DFT results

[HSE06 hybrid DFT] HZO (HfZrO4) (P2_1), K dopant on a Zr site, alloy with an ordered atomic arrangement: K–O nearest-neighbour bond length for charge -2 = 2.32 Å, K off-site displacement, q = -2 = 0.17 Å, K–O nearest-neighbour bond length for charge -3 = 2.29 Å, K off-site displacement, q = -3 = 0.09 Å